DFT results

Q: What does r2SCAN on r2SCAN+rVV10 geometries give for a surface Hf atom (bonded to 4 O and 2 F, and to O of the adsorbate; 0.9 Å below the adsorbate-free surface's top heavy atom) beside intact adsorbed hexafluoroacetylacetone (enol) on fluorinated monoclinic HfO<sub>2</sub>(001) surface with 7.6 bridging F atoms per nm² (adsorbate coverage of 0.95 per nm²) (remark: one of several forms of this termination; the surface is metastable, as it has a lower form; at best metastable, as a reacted form is lower)?
A: The ground-state Bader charge of Hf is 2.68 e and the Q<sub>Bader</sub> of Hf (final state, incl. core-hole charge) is 2.84 e.

Q: What does r2SCAN meta-GGA give for Ga on Al's site next to Hf on Al's site in wurtzite AlN (space group P63mc) (charge -1, atom: Hf with 4 N at 2.02 to 2.19 Å, part of the defect)?
A: The ground-state Bader charge of Hf is 2.14 e.